Formula & System & Functional & Remark & Result \\
\hline
surface-fluorinated β-Ga2O3(010), 11.6 F nm⁻² & top Ga atom (originally bonded to 3 F and 2 O) carrying 1 NMe3, 1.37 nm² surface cell & r2SCAN+rVV10 & the surface is metastable, as it has a lower form & Bader charge q of the gallium atom 2.02 e; Q_Bader(ligands, total) 0.26 e; Ga atom outward displacement 0.27 Å; shortest surface bond of the Ga atom 1.90 Å; number of remaining Ga–surface bonds 5 \\
rhombohedral YOF & gallium on the yttrium site (Ga_Y) & r2SCAN meta-GGA & this charge state isn't settled & gallium Bader net charge at a total defect charge of +3 2.04 e; gallium Bader net charge at a total defect charge of +2 2.04 e \\